Calculated properties

According to DFT-r2SCAN, LiMgBi [P4/nmm] has an E_f of -0.45 eV atom⁻¹. According to DFT-r2SCAN, As4In5Sb [R3m] has an E_f of -0.35 eV atom⁻¹. According to DFT-PBE, CrNd2O6V [P4/mmm] has an E_f of -2.74 eV atom⁻¹. At the DFT-r2SCAN level, VNb2CN2 [P-6m2] shows an E_f of -0.95 eV atom⁻¹. At the DFT-r2SCAN level, As3Ga5N2 [Imm2] shows an E_f of -0.30 eV atom⁻¹. According to SCAN, As2GaIn2N [Imm2] (remark: doubtful: it includes the strain energy of another functional's geometry) has an E_f of -0.11 eV atom⁻¹. At the DFT-PBEsol level, kalsilite (KAlSiO4) [P63] shows an E_f of -2.86 eV atom⁻¹. In the lab, it shows a formation enthalpy of -2114.5 kJ/mol (kalsilite, 298 K). At the DFT-PBEsol level, Co3Ag3Sn2 [Pmm2] shows an E_f of 0.21 eV atom⁻¹. According to DFT-PBE, tetragonal O3SrZr [I4/mcm] has an E_f of -3.30 eV atom⁻¹. When O3SrZr (Pnma) is measured, the formation enthalpy is -1767.3 kJ/mol (298 K). According to DFT-r2SCAN, V2TaNbS8 [C2/m] (remark: doubtful: it includes the strain energy of another functional's geometry) has an E_f of -0.93 eV atom⁻¹. According to DFT-PBE, Al3GaSe6 [R3] has an E_f of -0.68 eV atom⁻¹. At the PET-OMAD-S (machine-learned potential) level, GeSc2SeTe3 [Imm2] shows an E_f of -0.90 eV atom⁻¹. At the DFT-PBEsol level, Au3InO2 [R-3m] (remark: doubtful) shows an E_f of -0.11 eV atom⁻¹. At the rev-vdW-DF2 level, TaMo2ReS8 [Pmm2] shows an E_f of -0.94 eV atom⁻¹. According to DFT (LDA), Ag2B3 [P6_3/mmc] (remark: doubtful: it includes the strain energy of another functional's geometry) has an E_f of 0.81 eV atom⁻¹. At the DFT-r2SCAN level, Al2CaHfO6 [Imm2] (remark: doubtful: it includes the strain energy of another functional's geometry) shows an E_f of -3.45 eV atom⁻¹. At the PET-OMat-S (machine-learned potential) level, Cd3Se2Te [P6_3mc] shows an E_f of -0.56 eV atom⁻¹. At the LAK level, rutile O2W (remark: doubtful: it includes the strain energy of another functional's geometry) shows an E_f of -2.01 eV atom⁻¹. In the lab, O2W (P21/c) shows a formation enthalpy of -570 kJ/mol (298 K). According to PET-OMat-S (machine-learned potential), Co10NiAg [P3m1] has an E_f of 0.10 eV atom⁻¹. At the DFT-PBEsol level, CoRuSi6Ti [I4mm] (remark: doubtful: it includes the strain energy of another functional's geometry) shows an E_f of -0.38 eV atom⁻¹. According to SevenNet-l3i5 (machine-learned potential), hexagonal FeGe [P6/mmm] has an E_f of -0.17 eV atom⁻¹. According to revPBE+D3(BJ), AlGa3N4 [Cm] (ordered Cm structure with 42% unlike-atom pairs) (remark: doubtful: it includes the strain energy of another functional's geometry) has an E_f of -0.68 eV atom⁻¹. According to MACE-MPA-0 (machine-learned potential), GeTi3O8 [R3m] has an E_f of -2.81 eV atom⁻¹. According to MACE-MPA-0 (machine-learned potential), Cu2TeSe [P3m1] has an E_f of -0.08 eV atom⁻¹. At the DFT-PBE level, As3BGaIn [P3m1] shows an E_f of 0.07 eV atom⁻¹. At the DFT-PBE level, LiRuSn4 [I4/mcm] shows an E_f of -0.25 eV atom⁻¹. According to r2SCAN+D4, β-Ga2O3 [C2/m] has an E_f of -2.14 eV atom⁻¹. In experiments on it, the formation enthalpy is -259.9 kcal/mol (298 K). At the PBE+U level, huntite-type B4Fe3O12Y [R32] shows an E_f of -2.59 eV atom⁻¹. At the MACE-MPA-0 (machine-learned potential) level, CoNi3Si4Zr4 [Pm] shows an E_f of -0.90 eV atom⁻¹. According to DFT-PBEsol, AlB5Sb6 [P3m1] has an E_f of 0.38 eV atom⁻¹. At the RPBE level, IrNiSi2 [Pmn2_1] (remark: doubtful: it includes the strain energy of another functional's geometry) shows an E_f of -0.58 eV atom⁻¹. According to MACE-MPA-0 (machine-learned potential), O7Ta2Zn2 [C2/m] has an E_f of -2.44 eV atom⁻¹.